Q: What does PBE+D3(BJ) give for ZrPbSe4 [P-3m1]?
A: The volume is 25.5 Å³ per atom.

Q: What does DFT (r2SCAN) give for BaAlGeH [P3m1] (remark: doubtful: it includes the strain energy of another functional's geometry)?
A: The energy of formation is -0.61 eV per atom.